The (110) surface of Sc5Ag4Zn (P4/mmm) (9.5 Å film) was studied in DFT-r2SCAN, where its work function equals 3.7 eV.
Within DFT-PBEsol, a (10-10)-oriented CeNiZn surface (P-62m) (11.9 Å film) is found to have a work function of 2.9 eV.
Within DFT-PBEsol, a (100)-oriented AuCaGaIn surface (C2/m) (10.4 Å film) is found to have a work function of 3.2 eV.
Within r²SCAN+rVV10, a (101)-oriented CoPdZr4 surface (P4/mcc) (4.1 Å film) is found to have a work function of 3.6 eV.
Within HLE17, a 2D slab of HfTe6Ti2 (remark: doubtful) is found to have a work function of 6.1 eV.
a (010)-oriented EuIrSn2 surface (Cmcm) (16.5 Å film) was studied in HISS, where its work function equals 3.0 eV.
a (001)-oriented Ir2Si surface (Pnma) (11.5 Å film) was studied in N12, where its work function equals 4.8 eV.
a (10-11)-oriented μ-phase Fe6Ta7 surface (8.4 Å film) was studied in DFT-PBEsol, where its work function equals 4.3 eV.
Within r²SCAN+SOC, the (100) surface of TaW4 (I4/m) (17.8 Å film) is found to have a work function of 4.4 eV.
a (100)-oriented B2CY surface (Pbam) (13.4 Å film) was studied in DFT-r2SCAN, where its work function equals 3.0 eV.
a (010)-oriented Al5Co6Nb surface (Cmmm) (12.2 Å film) was studied in DFT-HSE06 (remark: doubtful), where its work function equals 4.6 eV.
Within DFT-PBEsol, a (100)-oriented BiCY3 surface (P4/mbm) (10.3 Å film) is found to have a work function of 2.8 eV.